transition-state theory on r2SCAN+rVV10 gives the reaction Mo(CO)6 → MoC6O6(CH3)* (in which the surface's Si-C bond parts, with what it took from the surface in brackets) on a-SiO2 with a Si-CH3 coverage of 4.1 nm⁻² (1.45 nm² cell, gas at 10 Pa) (remark: this method missed its lab check on sticking probabilities; may include the release of crowding strain; one patch of a glass that a learned potential made; the slab may have a lower form; with estimated vibrations) a log10 of the net turnover frequency in s⁻¹ at 150 °C, neglecting competing reactions of -35.3, a log10 of the net turnover frequency in s⁻¹ at 250 °C, neglecting competing reactions of -28.4, a log10 of the net turnover frequency in s⁻¹ at 350 °C, neglecting competing reactions of -23.7 and a log10 of the net turnover frequency in s⁻¹ at 450 °C, neglecting competing reactions of -20.2. transition-state theory on r2SCAN+rVV10 gives the reaction C7H5O2* + H* → C6H6 + CO2* at a full inhibitor layer of benzoic acid (bound by PhCOOH + NH2* → C7H5O2* + NH3; 4.3 per nm²) on amorphous Si3N4 with 4.3×10¹⁴ cm⁻² NH2 and 4.3×10¹⁴ cm⁻² NH (1.16 nm² cell) (remark: this method missed its lab check on layers' densities and losses; its edge-sharing tetrahedra may be unusually reactive; one patch of a glass that a learned potential made; the loss may only thin the layer; the slab has a lower form; with estimated vibrations) a log10 of the net turnover frequency in s⁻¹ at 150 °C, neglecting competing reactions of -31.5, a log10 of the net turnover frequency in s⁻¹ at 250 °C, neglecting competing reactions of -22.9, a log10 of the net turnover frequency in s⁻¹ at 350 °C, neglecting competing reactions of -17.0 and a log10 of the net turnover frequency in s⁻¹ at 450 °C, neglecting competing reactions of -12.7.